Within LDA, La1 Nb1 O6 Pb2 (Fm$\bar{3}$m, #225) is found to have a calculated E$_g$ of 1.54 eV. Cu3O4 (I41/amd) was studied in HSEsol, where its calculated E$_g$ equals 0.00 eV. Within r2SCAN+D3(BJ), Br1 S1 (Aea2, #41) is found to have a calculated E$_g$ of 2.17 eV. Within HSE06+D3(BJ)-ATM, Y2Sc3Al2InN8 (Pmm2) (+5.4% shear strain between [100] and [010]) is found to have a calculated E$_g$ of 1.61 eV.